{"formula": "bare tungsten(110)", "case": "reaction [C4H7O]* + MoF6 → F* + [C4H7O]MoF5* at a full inhibitor layer of butanal (bound by butanal → C4H7O* + ½ H2; 4.0 per nm²), surface cell area 1.48 nm², p = 10 Pa", "xc": "transition-state theory on rev-vdW-DF2//r2SCAN+rVV10", "remark": "not checked against measurements; from a constrained structure, not a true saddle; the adsorbed precursor is ionized, so this holds only at about one per cell; the product can fall back, so it assumes a further step that takes 1 s; the top may be a constrained point on the way into the layer; with estimated vibrations", "log10(net TOF / s⁻¹) at 250 °C, without competing reactions": -3.4, "log10(net TOF / s⁻¹) at 400 °C, without competing reactions": -5.5, "log10(net TOF / s⁻¹) at 550 °C, without competing reactions": -6.8}
{"formula": "rutile SnO2(110) terminated by 4.7 terminal and 4.7 bridging OH groups per nm²", "case": "reaction O-H* + Hf(NMe2)4 → O-Hf(NMe2)3* + HNMe2 (Hf(NMe2)4 = tetrakis(dimethylamido)hafnium), surface cell area 1.29 nm²", "xc": "rev-vdW-DF2//r2SCAN+rVV10", "remark": "not checked against measurements; includes a surface proton's move; sensitive to the slab's thickness", "ΔE_rxn (separated reactants → adsorbed products) [eV]": -1.89, "ΔE_r for non-interacting reactants going to non-interacting products [eV]": -1.63, "desorption energy of the gaseous by-product [eV]": 0.25}
{"formula": "bare copper(111)", "case": "bis(cyclopentadienyl)dimethylhafnium adsorbed on a full inhibitor layer of acetylacetone (enol) (bound by Hacac → C5H7O2* + ½ H2; 2.7 per nm²), less one molecule per cell,, surface cell area 1.48 nm², p = 10 Pa", "xc": "transition-state theory on rev-vdW-DF2//r2SCAN+rVV10", "remark": "not checked against measurements; with estimated vibrations", "lg θ_eq for molecular adsorption at 250 °C, with no reactions considered": -6.9}
{"formula": "bare Pt(111)", "case": "reaction [C4H7O]* + Ru(tmm)(CO)3 → [C4H7O]Ru(tmm)(CO)2* + CO (Ru(tmm)(CO)3 = tricarbonyl(trimethylenemethane)ruthenium) at a full inhibitor layer of butanal (bound by butanal → C4H7O* + ½ H2; 5.4 per nm²), 1.67 nm² cell, gas at 10 Pa", "xc": "transition-state theory on r2SCAN+rVV10", "remark": "not checked against measurements; from a constrained structure, not a true saddle; the reference layer relaxed to a lower form; with estimated vibrations", "log₁₀ of the Arrhenius prefactor for the surface reaction starting from the adsorbed state, in s⁻¹, at 250 °C": 11.8, "log10 of the first-order rate constant for reaction of the adsorbed species, in s⁻¹, at 250 °C": -28.0}